{"compound": "AlGaN2", "space_group": "I-42d, no. 122", "system": "point defect v_N, Δμ at the growth limit of lowest defect ΔHf", "method": "r2SCAN with HSE06 band edges", "defect formation energy ΔHD,q (q = +3, EF = EV) [eV]": -0.86, "defect formation energy ΔHD,q (q = +2, EF = EV) [eV]": -0.35, "defect formation energy ΔHD,q (q = +1, EF = EV) [eV]": 0.35, "defect formation energy ΔHD,q (q = 0, EF = EV) [eV]": 3.82, "defect formation energy ΔHD,q (q = -1, EF = EV) [eV]": 7.74, "defect formation energy ΔHD,q (q = -2, EF = EV) [eV]": 12.58}